- Ge (Fd-3m) substitutionally doped with 1.4×10²¹ cm⁻³ Sn (3.12 at.%), periodic array of neutral dopants, at the undoped r2SCAN lattice, no spin-orbit coupling, conduction band edge taken at L: LAK on r²SCAN geometries (remark: the same calculation in HSE06 missed its lab check) calculated doping-induced band gap change between the host-like band edges -0.007 eV
- β-phase Ga₂O₃ (C2/m) doped on Ga sites to Al/(Al + Ga) = 2.5 at.% (9.5×10²⁰ Al atoms/cm³), periodic array of neutral dopants, site beside 6 O, at the undoped r2SCAN lattice, site symmetry m, no spin-orbit coupling: HSE06 on r²SCAN geometries (remark: this method missed its lab check; another form is close in energy, and other methods may prefer it) calculated doping-induced band gap change between the host-like band edges 0.014 eV
- 2H-MoSe₂ (P63/mmc) substitutionally doped with vanadium to 3.2×10²⁰ cm⁻³ (2% of the molybdenum sites), bulk layered crystal, periodic array of neutral dopants, at the undoped r2SCAN+rVV10 lattice, no spin-orbit coupling: TASK on r²SCAN+rVV10 geometries (remark: the same calculation in HSE06 missed its lab check) calculated doping-induced band gap change between the host-like band edges -0.035 eV
- InP (F-43m) with Mg on 3.12% of the In sites (6.1×10²⁰ cm⁻³), periodic array of neutral dopants, at the undoped r2SCAN+rVV10 lattice, no spin-orbit coupling: DFT (r2SCAN) (remark: the same calculation in HSE06 missed its lab check) calculated doping-induced band gap change between the host-like band edges 0.050 eV
- P-4m2 Si₃Ge with 7.5×10²⁰ N atoms/cm³ occupying 6.25% of the Ge positions, ordered alloy, periodic array of neutral dopants, at the undoped r2SCAN lattice, site symmetry m, no spin-orbit coupling: HSE06 on r²SCAN geometries (remark: not checked against measurements; another form is close in energy, and other methods may prefer it; other states lie between the host-like edges) calculated doping-induced band gap change between the host-like band edges 0.039 eV, calculated HOMO–LUMO gap of the doped supercell over the sampled k-points 0.676 eV
- InAs:Be (F-43m, N_Be = 2.8×10²⁰ cm⁻³, 1.56% of In sites), periodic array of neutral dopants, at the undoped r2SCAN+rVV10 lattice, no spin-orbit coupling: LAK on r²SCAN geometries (remark: the same calculation in HSE06 missed its lab check) calculated doping-induced band gap change between the host-like band edges 0.007 eV
- Ge:C (Fd-3m, [C] = 2.0×10²⁰ cm⁻³, 0.463% of Ge sites), periodic array of neutral dopants, at the undoped r2SCAN lattice, no spin-orbit coupling, conduction band edge taken at L: TASK on r²SCAN geometries (remark: the same calculation in HSE06 missed its lab check; other states lie between the host-like edges; the band edge that is followed isn't the host's outermost in this method) calculated doping-induced band gap change between the host-like band edges -0.033 eV
- P-4m2 Si₃Ge with 2.5×10²⁰ Sb atoms/cm³ occupying 2.08% of the Ge positions, ordered alloy, periodic array of neutral dopants, at the undoped r2SCAN lattice, no spin-orbit coupling: TASK on r²SCAN geometries (remark: the same calculation in HSE06 missed its lab check) calculated doping-induced band gap change between the host-like band edges -0.050 eV
- GaAs:Mg (F-43m, N_Mg = 3.4×10²⁰ cm⁻³, 1.56% of Ga sites), periodic array of neutral dopants, at the undoped r2SCAN lattice, no spin-orbit coupling: DFT (r2SCAN) (remark: the same calculation in HSE06 missed its lab check) calculated doping-induced band gap change between the host-like band edges 0.004 eV
- Ge:C (Fd-3m, [C] = 8.1×10²⁰ cm⁻³, 1.85% of Ge sites), periodic array of neutral dopants, at the undoped r2SCAN lattice, no spin-orbit coupling, conduction band edge taken at L: LAK on r²SCAN geometries (remark: the same calculation in HSE06 missed its lab check; other states lie between the host-like edges; the doped cell is a semimetal) calculated doping-induced band gap change between the host-like band edges -0.244 eV
- 3C-SiC (F-43m) with As on 3.7% of the C sites (1.8×10²¹ cm⁻³), periodic array of neutral dopants, at the undoped r2SCAN lattice, no spin-orbit coupling: HSE06 on r²SCAN geometries (remark: this method missed its lab check) calculated doping-induced band gap change between the host-like band edges -0.345 eV
- β-phase Ga₂O₃ (C2/m) doped on Ga sites to W/(W + Ga) = 1.67 at.% (6.3×10²⁰ W atoms/cm³), periodic array of neutral dopants, site beside 6 O, at the undoped r2SCAN lattice, site symmetry m, no spin-orbit coupling: DFT (r2SCAN) (remark: the same calculation in HSE06 missed its lab check; dopant states pin the Fermi level, so the carrier count is an estimate) calculated doping-induced band gap change between the host-like band edges 0.063 eV
- bulk InAs (F-43m) in which Ge substitutes for 6.25% of the As (N_Ge = 1.1×10²¹ cm⁻³), periodic array of neutral dopants, at the undoped r2SCAN+rVV10 lattice, no spin-orbit coupling: HSE06 on r²SCAN geometries (remark: this method missed its lab check) calculated doping-induced band gap change between the host-like band edges -0.063 eV
- 3C-SiC (F-43m) with P on 1.56% of the C sites (7.6×10²⁰ cm⁻³), periodic array of neutral dopants, at the undoped r2SCAN lattice, no spin-orbit coupling: DFT (r2SCAN) (remark: the same calculation in HSE06 missed its lab check) calculated doping-induced band gap change between the host-like band edges -0.054 eV
- InAs (F-43m) with S on 3.7% of the As sites (6.6×10²⁰ cm⁻³), periodic array of neutral dopants, at the undoped r2SCAN+rVV10 lattice, no spin-orbit coupling: LAK on r²SCAN geometries (remark: the same calculation in HSE06 missed its lab check) calculated doping-induced band gap change between the host-like band edges -0.068 eV
- GaN (P63mc) with O on 1.39% of the N sites (6.1×10²⁰ cm⁻³), periodic array of neutral dopants, at the undoped r2SCAN lattice, no spin-orbit coupling: LAK on r²SCAN geometries (remark: the same calculation in HSE06 missed its lab check) calculated doping-induced band gap change between the host-like band edges -0.074 eV